First-principles data

| formula | space group | system | method | valence-band density of states mass from G₀W₀ [m0] |
|---|---|---|---|---|
| SrLa2O4 | Cmce | start: r²SCAN, carriers: holes | G0W0@r2SCAN, with spin-orbit coupling where it matters, at 300 K | 1.72 |
| barium trisulfide | P-421m | - | G0W0@r2SCAN, with spin-orbit coupling where it matters, at 300 K | 1.64 |
| GaAl2N3 | Cm | - | G0W0@r2SCAN, with spin-orbit coupling where it matters, at 300 K | 2.58 |
| AlAsO4 | I-4 | - | G0W0@r2SCAN, with spin-orbit coupling where it matters, at 300 K | 31.95 |
| Al2GeSe | I-42d | - | G0W0@r2SCAN, with spin-orbit coupling where it matters, at 300 K | 2.34 |
| MgGa2SnN4 | I-42m | - | G0W0@r2SCAN, with spin-orbit coupling where it matters, at 300 K | 2.01 |
| Lu3AlO6 | R-3 | - | G0W0@r2SCAN, with spin-orbit coupling where it matters, at 300 K | 7.48 |